Computed values

GGA-PBEsol run on monoclinic MgSc4AgZn2 (space group C2/m) finished: mean density of states in a window of roughly ±0.4 eV centred on EF = 0.928 states/eV per atom